Se on O's site in bixbyite In2O3 in Ia-3 (net spin 0 μB at charge +4 and 1 μB at charge +3) was studied in DD-r2SCAN (remark: it has rearranged away from the named sites; one charge is never the lowest (negative U); the host also self-traps holes; from an extrapolated curve; such barriers missed their lab check, and real ones can be far lower), where its non-radiative hole-capture barrier by Marcus theory, starting from charge state +3 equals 0.02 eV.
Within r2SCAN on HSE06 geometries, the silicon-beryllium pair (Si_B–Be_B) in h-BN in P63/mmc (at the measured lattice, charge +1, spin 1/2, about C1 symmetry, nucleus: N with 3 B at 1.43 to 1.46 Å, 2.44 Å from the atom with the most spin) (remark: in a test radical the isotropic part was over 25% off the all-electron value) is found to have an isotropic part of the nitrogen-14 hyperfine tensor of 2.75 MHz and a nitrogen-14 anisotropic hyperfine parameter (A∥ − a)/2 of 2.56 MHz.